DFT results

1. R-phase TiNi (No. 147): optPBE-vdW density of states within about 0.4 eV of the Fermi level 1.221 states/eV per atom
2. ordered PtS$_{0.2}$Se$_{1.6}$Te$_{0.2}$ (No. 156), +1.5% biaxial strain in the (0001) plane: vdW-DF2 density of states within about 0.4 eV of the Fermi level 0.283 states/eV per atom
3. Pd2Pt2Ni7 (C2/m): v2-sregTM density of states within about 0.4 eV of the Fermi level 1.224 states/eV per atom, spin polarisation near the Fermi level -63.68 %, largest spin moment on one atom 0.796 μB
4. Ag4Fe2Sn2Se7S (Pm), at 4 GPa: DFT (PBEsol) (remark: doubtful: this method may have relaxed the cell to another structure than the given one) density of states within about 0.4 eV of the Fermi level 0.391 states/eV per atom, largest spin moment on one atom 2.907 μB
5. CuLiNaF$_6$ (No. 163): r2SCAN meta-GGA density of states within about 0.4 eV of the Fermi level 0.314 states/eV per atom, spin polarisation near the Fermi level 98.05 %, largest spin moment on one atom 0.590 μB
6. ReWMoNbSe$_8$ (No. 25), -0.75% biaxial strain in the (010) plane: HSE06+D3(BJ) density of states within about 0.4 eV of the Fermi level 0.286 states/eV per atom, energy relative to the unstrained cell 1.333 meV/atom, mean in-plane stress, positive in tension -1.577 GPa
7. Zn$_5$Ba$_6$O$_{15}$ (No. 155): TASK (remark: doubtful: a missing or small moment may come from starting with too little spin, or none) density of states within about 0.4 eV of the Fermi level 1.054 states/eV per atom
8. Cu$_2$AgCo$_9$ (No. 2): HSE06 hybrid DFT density of states within about 0.4 eV of the Fermi level 0.288 states/eV per atom, spin polarisation near the Fermi level -28.21 %, largest spin moment on one atom 2.108 μB